* clean Ni(111), ordered monolayer of the carboxylic acid C9H18O2 (R-COOH → RCOO* + ½ H2, R = octyl), grafting density 5.5 molecules/nm², 2 per simulation cell: r2SCAN+rVV10 on rev-vdW-DF2 geometries (remark: not checked against measurements; uncertain by about 0.2 μB) FM slab spin moment difference, coated minus uncoated 0.0 μB per molecule